Simulation summary

[r²SCAN+rVV10 with HSE06 band edges] SrMg(110) contact on InGaAs2(100) [zincblende (110)] (remark: this method failed a lab check: a barrier's change between two metals on one substrate): n-type Schottky barrier height = 0.04 eV, p-type Schottky barrier height = 0.52 eV
[r²SCAN with hybrid band edges] amorphous SiO2 on Ge7Sn (remark: a learned potential made the glass; this method failed its lab check): conduction band offset (CBO, SiO2 minus Ge7Sn) = 4.811 eV, valence band offset (VBO, barrier for holes from Ge7Sn into SiO2) = 5.00 eV
[r²SCAN+rVV10] Ge2As2Te5(0001) grown on Ga2AsP(100) [zincblende (110)]: work of separation W_sep = 0.31 J/m^2, smallest cross-interface atomic separation = 2.73 Å, interface dipole potential step ΔV = -0.34 eV
[r²SCAN with hybrid band edges] a-Dy2Zn2O5/GaN gate stack (remark: a learned potential made the glass; this method failed a lab check: barrier for electrons; 4f levels left out): conduction band offset (CBO, Dy2Zn2O5 minus GaN) = 0.205 eV
[r²SCAN] Al in place of Si at the interface of TiSi(111) on Si(001), 0.56×10¹⁴ per cm² (remark: an idealized interface; this method failed its lab check): n-SBH shift relative to the undoped interface = 0.02 eV
[r²SCAN] substitutional C on the Ge/Si site at the NiSi0.5Ge0.5(10-1)/Si0.5Ge0.5(111) interface, 1.88×10¹⁴ per cm² (remark: another sort of site lies lower; a nearly equal site gives another shift; an idealized interface; this method failed its lab check): electron Schottky barrier height = 0.52 eV, p-type Schottky barrier height = 0.08 eV
[r²SCAN+rVV10] PtTe(0001) grown on Te(10-10) (remark: this method failed a lab check: work of separation): work of separation W_sep = 0.31 J/m^2
[r²SCAN] amorphous SnO2 on Ge (remark: a learned potential made the glass; this method failed its lab check): density of the dielectric = 6.070 g/cm^3, ε∞ of the gate dielectric = 4.115
[HSE] InGaP2(112) [zincblende (110)]/AlGaAs2(100) [zincblende (110)] heterojunction, fit 3 (remark: not checked against measurements): valence band offset ΔEv (positive if lower in AlGaAs2) = -0.13 eV, conduction band offset ΔEc (positive if lower in AlGaAs2) = -0.10 eV
[r²SCAN+rVV10 with HSE06 band edges] Co(0001) deposited on Ti-terminated tetragonal perovskite-structured PbTiO3(100): n-type Schottky barrier height = 0.91 eV
[r²SCAN+rVV10 with HSE06 band edges] hexagonal GaN(11-20)/InGa3N4(010) [wurtzite (11-20)] heterojunction: valence band offset ΔEv (positive if lower in InGa3N4) = -0.31 eV, conduction band offset ΔEc (positive if lower in InGa3N4) = 0.71 eV
[r²SCAN+rVV10] Ba3P4(110) grown on AgAlS2(101): work of separation W_sep = 1.05 J/m^2, smallest cross-interface atomic separation = 2.40 Å, interface dipole potential step ΔV = -1.51 eV